Computed values

| compound | system | method | remark | result |
|---|---|---|---|---|
| amorphous In-Ga-Zn oxide (In:Ga:Zn = 3:1:1) | In atom (with a share of the trapped electrons; neighbours O at 2.08, 2.11 and 2.14 Å; nearest metal In at 2.76 Å; 1.56 Å from the defect) at an O vacancy with one H 3.6 Å away (charge -1; as H on metal; the missing O was bonded to 2 In and 1 Zn; the metals nearest to the vacant site are In at 1.6 Å, In at 2.1 Å, In at 2.2 Å, Zn at 2.6 Å and Zn at 3.1 Å) | HSE06 on r2SCAN geometries | such values missed their lab check, which had only other elements; a learned potential made the glass; it may ionize in a larger cell; metals trap two of the electrons, and in HSE06 such forms are almost never as stable as charge +1 | quadrupole coupling constant C_Q of ¹¹⁵In 296 MHz; η_Q 0.76 |
| polar-face SiO₂/4H-SiC structure with one Si atom near the interface replaced by P | 2.3 Å into the amorphous SiO2 from interface 2, the C face, (000-1), of 4H-SiC against SiO2, at a site bonded to 1 C + 3 O | DFT-HSE06 | one site in one model | total spin magnetisation in charge state -1 0.00 μB; nearest-neighbor distance of the P atom, to O, charge state -1 1.609 Å; atomic charge of P in the intrinsic atomic orbital basis, charge state -1 1.30 e |
| α-cristobalite SiO₂(101) surface with 4.9 single silanol groups/nm² | reaction O-Ta(OEt)4* + H2O → O-Ta(OH)(OEt)3* + EtOH (co-reactant's ligand exchange; following O-H* + Ta(OEt)5 → O-Ta(OEt)4* + EtOH; the grafted Ta is bonded to one O and one OH of the surface), lateral cell size 1.63 nm² | transition-state theory on rev-vdW-DF2//r2SCAN+rVV10 | r2SCAN+rVV10 missed its lab check on barriers; the products lie above the transition state | log10(k/s⁻¹) from the adsorbed state at 100 °C 9.5; log10(k/s⁻¹) from the adsorbed state at 200 °C 10.1; log10(k/s⁻¹) from the adsorbed state at 300 °C 10.5; log10(k/s⁻¹) from the adsorbed state at 400 °C 10.7 |
| amorphous In-Ga-Zn-O (In:Ga:Zn = 1:3:6) | In atom (bonded to 6 O; to 5 O without the defect; 2.75 Å from the defect) at interstitial H (charge -1; as a hydroxyl; nearest metals Zn at 2.3 Å, Zn at 2.3 Å, Zn at 2.6 Å, Zn at 2.7 Å and In at 2.8 Å) | LAK on r2SCAN geometries | such values missed their lab check, which had only other elements; a learned potential made the glass; metals trap two of the electrons, and in HSE06 such forms are almost never as stable as charge +1 | quadrupole coupling constant C_Q of ¹¹⁵In 120 MHz |